crystal	system	theory	result
intermediate in the aqueous cleavage of the Si-N bond of Si(OH)3-NHSi(OH)3 (a cluster model of silicon nitride) by two HF	3 further explicit waters, etchant at 1 mol/L, its parts already together, associative path; at this point: adduct	B3LYP-D4/C-PCM	Si-N bond distance (bond to the leaving group) 2.045 Å; new Si–F bond length 1.692 Å; angle between the newly formed bond and the leaving-group bond 179 degrees
second intermediate that forms as H3PO4 cleaves the Si–N bond of an aqueous Si(NHSiH3)2(NH2)-NH2 cluster representing silicon nitride	3 further explicit waters, etchant at 1 mol/L, associative path; at this point: adduct	B3LYP-D4/C-PCM	Si-N bond distance (bond to the leaving group) 1.986 Å; new Si–O bond length 1.670 Å; angle between the newly formed bond and the leaving-group bond 85 degrees